Simulation summary

| Formula | Symmetry | Functional | Theoretical band-gap energy [eV] |
|---|---|---|---|
| monoclinic SnCdGeO5 | C2/c, monoclinic | r²SCAN+D3(BJ) | 2.42 |
| monoclinic AlZn3Ba2 | Cm, monoclinic | r²SCAN | 0.00 |